DFT results

Within rev-vdW-DF2, CH3CH2O adsorbed on Ru(0001) precovered with 2.5 acac per nm² (1.59 nm² cell, acac: acetylacetonate) (remark: this method missed its lab check on clean surfaces; an adsorbed state may be short-lived; the clean surface's cell may differ in width) is found to have a change in adsorption energy relative to the clean surface (positive = weaker binding) of 0.32 eV. Within rev-vdW-DF2, HCOOH adsorbed on Mo(321) precovered with 1.8 acac per nm² (1.67 nm² cell, acac: acetylacetonate) (remark: this method missed its lab check on clean surfaces; the layer has a lower arrangement that the search missed; the clean surface's cell may differ in width) is found to have a change in adsorption energy relative to the clean surface (positive = weaker binding) of 0.00 eV. nitrogen atom on rhodium (111) at a MeCp precoverage of 1.9 per nm² (1.57 nm² of surface per periodic cell) was studied in rev-vdW-DF2 (remark: this method missed its lab check on clean surfaces; the clean surface's cell may differ in width), where its change in adsorption energy relative to the clean surface (positive = weaker binding) equals 0.00 eV. HCOOH* on Ir(111) at an acac precoverage of 3.1 nm⁻² (1.61 nm² cell, acac: acetylacetonate) was studied in r2SCAN+rVV10//rev-vdW-DF2 (remark: the same calculation in rev-vdW-DF2 missed its lab check on clean surfaces; the layer rearranges into a lower form than its reference; the layer has a lower arrangement that the search missed; the search may have missed a lower arrangement of the layer; the clean surface's cell may differ in width; it binds differently on the clean surface), where its change in adsorption energy relative to the clean surface (positive = weaker binding) equals 0.22 eV.